{"compound": "BaRh2B2", "space_group": "#139", "system": "neutral Rh vacancy defect (VRh), 25-atom supercell, referenced to the pure elements", "method": "r²SCAN", "formation energy E_f [eV]": 3.9}
{"compound": "D022 VAl3", "space_group": "I4/mmm", "system": "Ga substituting for V, 1 in 9", "method": "r²SCAN", "DOS near EF (about ±0.4 eV) [states/eV per atom]": 0.338}
{"compound": "ZrCoZnIn", "space_group": "#216", "system": "neutral In vacancy defect (VIn), 32 atoms/cell", "method": "SOGGA", "DOS near EF (about ±0.4 eV) [states/eV per atom]": 0.815}
{"compound": "In6Ga2P2As5Te", "space_group": "#8", "system": "dopants on nearby sites", "method": "r²SCAN", "remark": "doubtful", "E_int of the pair (< 0 for attraction) [eV]": 0.330}
{"compound": "Bi2Se3O10", "space_group": "C2/c", "system": "Cd substituting for Bi, 1 in 4", "method": "r²SCAN", "cell spin magnetic moment [μ_B]": 1, "maximum spin magnetic moment on a single atom [μ_B]": 0.224}
{"compound": "WMn2Si", "space_group": "#225", "method": "HISS", "DOS near EF (about ±0.4 eV) [states/eV per atom]": 0.133}
{"compound": "Fe2Ir", "space_group": "#12", "system": "(001) surface, 11.7 Å slab", "method": "PBEsol+DMFT", "largest paramagnetic-state d-shell local moment at long times [μ_B]": 2.589, "instantaneous d-shell moment (maximum over sites) [μ_B]": 2.825}
{"compound": "Ga2Al3Sb5", "space_group": "#119", "method": "HISS", "calculated smallest direct gap [eV]": 1.694}
{"compound": "InTe", "space_group": "#225", "system": "substitutional Ag impurity at the In site (AgIn), 1 of 16 replaced", "method": "PBEsol+D3(BJ)", "DOS near EF (about ±0.4 eV) [states/eV per atom]": 0.412}
{"compound": "Mg2YCu9", "space_group": "#12", "system": "neutral Mg vacancy defect (VMg), 36-atom supercell, referenced to the pure elements", "method": "PET-MAD-S 1.6 (machine-learned potential)", "formation energy E_f [eV]": 2.0}
{"compound": "CoGeTe", "space_group": "#61", "method": "HISS+SOC", "calculated smallest direct gap [eV]": 1.121, "measured": "band gap = 0.6 eV (orthorhombic, approximate)"}
{"compound": "K3OBr", "space_group": "#127", "system": "neutral Br vacancy defect (VBr), 30 atoms/cell", "method": "r2SCAN+D4", "calculated maximum gap around the Fermi energy [eV]": 0.315, "calculated ε(lowest unoccupied) − ε(highest occupied) [eV]": 0.246}